1. Au2Ni2AsP in P4mm, no. 99: PET-OMat-S (machine-learned potential) (remark: without LO-TO splitting) highest Γ-point phonon frequency 286 cm-1
2. Ti2Rh4SiGe in Cmmm, no. 65, biaxially strained by +0.75% in the (001) plane: r2SCAN (remark: without LO-TO splitting) highest Γ-point phonon frequency 362 cm-1
3. V2MoRu in P4/mmm, no. 123: PBEsol (remark: without LO-TO splitting) highest Γ-point phonon frequency 301 cm-1
4. Rb2LiInF6 in Fm-3m, no. 225: HSE06 (remark: without LO-TO splitting) highest Γ-point phonon frequency 492 cm-1